First-principles data

Calculations on a Pb substitutional on Al in zinc-blende AlSb (12.5% Pb-doped) with PBEsol yield an a-axis lattice constant of 6.251 Å, an avg. dopant–NN distance (4 neighbors) of 2.906 Å and a relative change in volume per atom of 4.069 %.
With PBEsol, we obtain for a P substitutional on As in tetragonal BaFe2As2 [I4/mmm, No. 139] (1 in every 10 substituted) an a-axis lattice constant of 3.905 Å, a unit-cell parameter c of 12.36 Å, an avg. dopant–NN distance (4 neighbors) of 2.175 Å and a relative change in volume per atom of -0.807 %.
Calculations on HfSnS2Se2 [Pm, No. 6] with PBE+D3(BJ) yield an a-axis lattice constant of 5.985 Å, a cell length b of 3.667 Å and a unit-cell parameter c of 6.542 Å.
With r²SCAN, we obtain for a Cu substitutional on Ni (next to 4 Mn and 8 Ni) in Mn2PtNi5 [P4/mmm, No. 123] (20% Cu-doped) an a-axis lattice constant of 3.678 Å, a unit-cell parameter c of 7.109 Å, an avg. dopant–NN distance (12 neighbors) of 2.544 Å and a relative change in volume per atom of 1.049 %.
With PBE, we obtain for ordered AlP0.25As0.25Sb0.5 [R3m, No. 160] an a-axis lattice constant of 4.190 Å and a unit-cell parameter c of 41.14 Å.
Calculations on a Ge substitutional on Bi in Laves phase KBi2 (1 in every 16 substituted) with r²SCAN yield an a-axis lattice constant of 9.462 Å, an avg. dopant–NN distance (6 neighbors) of 3.252 Å and a relative change in volume per atom of -0.998 %.
With PBE, we obtain for Al7P3As4 [C2, No. 5] an a-axis lattice constant of 12.59 Å, a cell length b of 5.635 Å, a unit-cell parameter c of 8.908 Å, a mass density of 3.087 g/cc, an average nearest-neighbor distance ⟨dNN⟩ of 2.415 Å and a conventional-cell β of 98.16 degrees.
Calculations on a (100)-oriented film of VO2 (approximately 9 Å thick) with PBEsol yield an a-axis lattice constant of 2.802 Å, a cell length b of 4.536 Å, an average nearest-neighbor distance ⟨dNN⟩ of 1.825 Å and an out-of-plane distance between the outermost atoms of 8.752 Å.
Calculations on BiSbTe3 [C2/m, No. 12] with PBE+D3(BJ) yield an a-axis lattice constant of 7.487 Å, a cell length b of 4.322 Å and a unit-cell parameter c of 20.19 Å.
With PBE, we obtain for Ag substituting for Cu (site 1 of 2) in kesterite Cu2ZnSnSe4 [I-4] (1 in 8) an a-axis lattice constant of 5.806 Å, a unit-cell parameter c of 11.57 Å, an avg. dopant–NN distance (4 neighbors) of 2.619 Å and a relative change in volume per atom of 1.547 %.
With r²SCAN+D3(BJ), we obtain for a Br substitutional on Se (site 3 of 3) in ordered GaSe0.75S0.25 [Pm, No. 6] (1 in every 12 substituted) an a-axis lattice constant of 6.448 Å, a cell length b of 3.718 Å, a unit-cell parameter c of 8.201 Å, an avg. dopant–NN distance (3 neighbors) of 2.637 Å and a relative change in volume per atom of -0.034 %.
Calculations on ordered Zr0.75Ti0.25PtSi [Pm, No. 6] with r²SCAN yield an a-axis lattice constant of 6.568 Å, a cell length b of 3.882 Å and a unit-cell parameter c of 7.515 Å.